perfect crystal of fcc Cu, tension normal to (310) at 0 K, lateral lattice fixed, no shear, smallest cell so no slip is possible, tensile stress positive
functional: r²SCAN
normal stress at 33.75% strain: 23.9 GPa
normal stress at 34.5% strain: 23.9 GPa
normal stress at 36% strain: 23.9 GPa
normal stress at 39% strain: 23.7 GPa
normal stress at 42% strain: 23.4 GPa

interstitial B at the Σ5 (310)[001] symmetric tilt grain boundary in bcc Mo, 1 B/(0.31 nm² GB), tension ⊥ GB, T = 0 K, fixed lateral cell, 52-site bicrystal, min. width 5.2 Å, GB–GB distance 13 Å, ε vs. clean bicrystal length, tension > 0
functional: RPBE
normal stress at 15.75% strain: 28.4 GPa